Calculated properties

Formula & Space group & Functional & Result \\
\hline
CsTi9C6O6 & C2/m & r²SCAN & calculated density 4.21 g/cm³; E$_{compound}$ − E$_{competing}$ phases 35 meV/atom; E$_{coh}$ 6.73 eV per atom; DOS at the Fermi level 0.13 per eV per atom \\
Ti$_{10}$Nb$_{2}$Mo$_{4}$N$_{15}$ & I4/mmm & r²SCAN & heat of formation -1.49 eV per atom \\
ScHf$_{3}$ZrC$_{2}$N$_{3}$ & Cmmm & r²SCAN & mean atomic volume 12.0 Å³/atom \\
Er$_{3}$PdCu & R3 & r²SCAN & calculated density 9.67 g/cm³; E$_{compound}$ − E$_{competing}$ phases 39 meV/atom; DOS at the Fermi level 1.06 per eV per atom \\